r2SCAN+D4 predicts that AlB$_3$N$_4$ [No. 44] has a calculated smallest valence-to-conduction band gap at the same k-point of 3.300 eV.

As measured, unstrained GeSb2Te4 (stable, layered, R-3m) has a = 4.24, c = 41.125 Å and a density of 6.467 g/cm³ (calculated from lattice parameters). PBEsol predicts that GeSb2Te4 [R-3m] (+0.5% biaxial strain in the (10-10) plane) has a lattice constant a of 4.231 Å, a c of 39.01 Å, a calculated density of 6.768 g/cm^3, an average distance from each atom to its closest neighbor of 2.974 Å, a d$_{min}$(Sb–first shell) of 3.004 Å and a distance from Sb to its farthest first-shell neighbor of 3.155 Å.

PBEsol predicts that VMo$_2$N$_3$ [No. 164] has a calculated density of 8.461 g/cm^3, an average distance from each atom to its closest neighbor of 2.102 Å, a lattice constant a of 2.795 Å and a c of 16.53 Å.

PET-OMat-S (machine-learned potential) gives FeAg3 [Pm-3m] (remark: not the ground state) a Hill-averaged shear modulus G$_H$ of 15.56 GPa, a Young's modulus E in the Hill approximation of 44.34 GPa, a single-crystal elastic constant C11 of 104.0 GPa, a single-crystal elastic constant C12 of 95.53 GPa, a single-crystal elastic constant C44 of 34.21 GPa and a Poisson's ratio (Voigt–Reuss–Hill average) of 0.425.